Compound & System & Functional & Remark & E$_{pot}$ − E$_{pot}$(slab at rest, projectile at ∞) [eV] \\
\hline
Si(111) with one CH$_{3}$ on each top-layer Si atom & one impact of a neutral 50 eV Ar atom, incident along the normal, on a line that passes 1.03 Å from H 2.3 Å above the top and 1.30 Å from H 2.3 Å above the top, slab at 0 K, at the moment of the greatest force on the projectile & r²SCAN & not checked against measurements; one trajectory, not a mean & 28.33 \\
amorphous SiO2 with 1.4 free OH per nm² & one impact of a neutral 50 eV Ar atom, incident at 75° from the normal, on a line that passes 1.09 Å from O 0.7 Å below the top and 0.87 Å from Si 1.7 Å below the top, slab at 0 K, at the moment of the greatest force on the projectile & r²SCAN & not checked against measurements; one trajectory, not a mean; a learned potential made the glass & 19.00 \\
rearranged form of bare β-Si3N4(0001) & one impact of a neutral 50 eV Ar atom, incident along the normal, aimed at a point 0.1 Å from the highest atom, which is N, on a line that passes 0.10 Å from N at the top and 1.47 Å from Si 0.6 Å below the top, slab at 0 K, at the moment of the greatest force on the projectile & HSE06 on r2SCAN geometries & not checked against measurements; one trajectory, not a mean & 17.56 \\
clean MgO(100) & one impact of a neutral 15 eV Ar atom, incident along the normal, on a line that passes 1.09 Å from O at the top and 1.11 Å from Mg at the top, slab at 0 K, at the moment of the greatest force on the projectile & PBEsol on r2SCAN geometries & not checked against measurements; one trajectory, not a mean & 7.34 \\
pristine ruthenium (0001) surface & one impact of a neutral 75 eV Ar atom, incident along the normal, on a line that passes 0.77 Å from Ru at the top and 1.30 Å from Ru 2.0 Å below the top, slab at 0 K, at the moment of the greatest force on the projectile & RPBE on r2SCAN geometries & not checked against measurements; one trajectory, not a mean & 38.41 \\